Computed values

We ran PET-OMat-S (machine-learned potential) on YNiMn (No. 51) and found that its energy of formation is -0.09 eV/atom.